Calculated properties

* CH₃NCCH(ads) → CH₂NCCH(ads) + H(ads) on the Ru(101̄1) surface: r2SCAN+rVV10//rev-vdW-DF2 (remark: the same calculation in rev-vdW-DF2 missed its lab check) transition-state energy relative to the adsorbed reactant 0.73 eV
* dissociation of Mo(CO)₆* into Mo(CO)₅* and CO* on the Mo(110) surface precovered with CO at 4.6 nm⁻², 1.75 nm² cell: rev-vdW-DF2 (remark: this method missed its lab check on clean surfaces' barriers; the barrier may be too high, as the path starts above the reactants' lowest state) transition-state energy relative to the adsorbed reactant 0.46 eV, transition-state energy referenced to the vapour-phase reactant -3.95 eV, ETS(covered) − ETS(clean), both relative to the gas phase 0.66 eV
* CH₂OH* dissociation into CH₂* and OH* on Rh(211): rev-vdW-DF2 (remark: this method missed its lab check) transition-state energy relative to the adsorbed reactant 0.85 eV